Calculated properties

Ga₃As₂Sb (1 0 0) surface (space group #119), thickness t = 4.1 Å / DFT (PBEsol) / electron affinity: 3.93 eV
CsKBr₂, slab model of the (112̄0) surface, ~7 Å thick, outermost Cs replaced by Na / DFT (PBEsol) / electron affinity: 2.16 eV
MoTe₄Br (space group #2), two-dimensional (2D) nanosheet, 1 ML / hybrid DFT (HSE06) / electron affinity: 3.95 eV
hexagonal lithium zinc antimonide (101̄0) surface, thickness t = 7.7 Å / SCAN / electron affinity: 3.83 eV